Simulation summary

Crystal	Space group	Case	Method	Isotropic part of the beryllium-9 hyperfine coupling tensor [MHz]	Dipolar hyperfine coupling constant T of ⁹Be (A∥ = a_iso + 2T) [MHz]	⁹Be nuclear quadrupolar coupling constant C_Q [MHz]	Voronoi atomic spin population ρ [electrons]
cubic C	Fd-3m	substitutional aluminum neighboring substitutional beryllium, charge +1, spin 1, about C3v symmetry, nucleus: Be with 6 C at 1.66 to 1.85 Å and 1 Al at 1.94 Å, part of the defect, 3.46 Å from the atom with the most spin	PBEsol on HSE06 geometries	0.58	0.10	1.12	0.021
4H-SiC	P6_3mc	beryllium dopant on a carbon site, 4H polytype, charge +3, spin 1/2, on the quasi-cubic site of C, about C1 symmetry, nucleus: Be with 3 C at 1.83 to 1.84 Å and 6 Si at 2.24 to 2.37 Å, part of the defect, 3.9 Å from the atom with the most spin	r²SCAN on HSE06 geometries	-13.1	-1.73	-0.23	0.101
wurtzite GaN	P63mc	Be on Ga's site next to Fe on Ga's site, charge -1, spin 5/2, about C1 symmetry, nucleus: Be with 4 N at 1.82 to 1.84 Å, part of the defect, 3.13 Å from the atom with the most spin	DD-PBE0 on HSE06 geometries	-0.49	-0.35	-0.06	0.012
w-AlN	-	beryllium dopant on an aluminum site, charge 0, spin 1/2, about C3v symmetry, nucleus: Be with 3 N at 1.72 Å, part of the defect, 2.57 Å from the atom with the most spin	r²SCAN on HSE06 geometries	1.59	-0.51	1.93	0.004